DFT results

Task: estimate the PBEsol+DMFT result for AlNiCoNb (F-43m).
Answer: highest long-lived on-site d-electron moment in the paramagnetic (PM) phase 0.440 μ_B and maximum instantaneous local moment of a d shell 1.716 μ_B

Task: estimate the DFT-r2SCAN result for the (100) surface of Au3SnSb2 (I4/mmm) (6.0 Å film).
Answer: γ_surf 0.62 J/m^2

Task: estimate the HSEsol result for the (11-20) surface of AlGeP (P3m1) (9.8 Å film).
Answer: calculated band gap E_g 0.81 eV

Task: estimate the DFT-PBEsol result for Sn3RhRu2U3 (P-6).
Answer: mass density 12.68 g/cc, mean nearest-neighbour distance 2.786 Å, a-axis length 7.198 Å, cell parameter along the c axis 4.012 Å, average distance d_avg from Ru to the 9 nearest atoms 2.832 Å and average distance d_avg from Rh to the 9 nearest atoms 2.899 Å

Q: What does DFT-HSE06 give for GaCu2AgSc4 (R-3m) (remark: doubtful: it includes the strain energy of another functional's geometry)?
A: The formation energy is -0.39 eV per atom.

Task: estimate the MN12-SX result for NbOBrI2 (C2/m) (remark: doubtful: the run may have ended in a false, metastable or unconverged electronic or spin state).
Answer: calculated max. energy gap near E_F 1.405 eV and calculated ε(lowest unoccupied) − ε(highest occupied) 1.405 eV

Q: What does PBEsol+DMFT give for Y2FeGa6 (Fm-3m)?
A: The highest long-lived on-site d-electron moment in the paramagnetic (PM) phase is 1.015 μ_B, the maximum instantaneous local moment of a d shell is 1.886 μ_B and the quasiparticle mass renormalization is 1.722.

Q: What does rev-vdW-DF2 give for SnAu2In2 (P-3m1)?
A: The near-Fermi-level density of states (DOS, window half-width ≈ 0.2 eV) is 0.385 states/eV per atom.

Q: What does DFT (LDA) give for NiGe4 (P4/nbm) (remark: doubtful: it includes the strain energy of another functional's geometry)?
A: The formation energy is -0.06 eV per atom.

Task: estimate the DFT-r2SCAN result for Ru5Ni3 (P3m1).
Answer: calculated band gap E_g 0.00 eV

Q: What does DFT-PBEsol give for ZrHf2C2N (P3m1)?
A: The lowest zone-centre optic mode frequency (negative when imaginary) is 114.9 1/cm.

Q: What does HSE12s give for the (010) surface of MgRhSi2 (Cmcm) (4.5 Å film) (remark: doubtful: it includes the strain energy of another functional's geometry)?
A: The γ_surf is 1.41 J/m^2.